DFT results

crystal  case  theory  remark  result
isolated neutral Sr–Y atom pair  lowest electronic state found, relative to the separated-atom limit  scalar-relativistic PBE0  not checked against measurements  interaction energy (0.7 Å apart) 738.8 eV; interaction energy (0.8 Å apart) 469.8 eV; interaction energy (0.9 Å apart) 308.8 eV; interaction energy (1 Å apart) 206.4 eV; interaction energy (1.1 Å apart) 140.1 eV; interaction energy (1.2 Å apart) 95.66 eV
gas-phase reaction Al(CH3O)Cl2 → Al(HCHO)Cl + HCl  -  ωB97M(2)//PBE0-D3(BJ)  not checked against measurements  reaction enthalpy at 298 K 375.8 kJ/mol
β-gallia  substitutional niobium impurity at the gallium site (Nb_Ga), ground-state configuration in each charge state  DD-r2SCAN  not checked against measurements  transition level above valence band (+2/+1) 3.63 eV; pressure coefficient of the transition level's height above the valence band (+2/+1) 3 meV/GPa; pressure coefficient of the transition level's depth below the conduction band (+2/+1) 42 meV/GPa
a-InGaZnO₄ (cooling rate 270 K/ps)  In atom (bonded to 5 O at 2.14 to 2.20 Å), undefected host, quenched structure no. 2  r2SCAN with semicore states  such values missed their lab check, which had only other elements; a learned potential made the glass  quadrupole coupling C_Q of ¹¹⁵In 336 MHz